[HSE06 hybrid DFT] RbKAlF5 (space group Pmmm): calculated minimum direct energy gap = 8.521 eV
[HSEsol] MgSiPAs (space group I212121, orthorhombic): calculated minimum direct energy gap = 1.813 eV